First-principles data

We ran AM05 on the (110) surface plane of cubic CaMgYZn (space group F-43m, No. 216) (7.8 Å film) (remark: doubtful: it includes the strain energy of another functional's geometry) and found that its surface energy γ is 1.01 J/m^2.
When the (11-20) surface plane of rhombohedral LiO3Re (space group R3c, No. 161) (7.6 Å film) is calculated with HSE06 (remark: doubtful: it includes the strain energy of another functional's geometry), the surface energy γ is 0.92 J/m^2.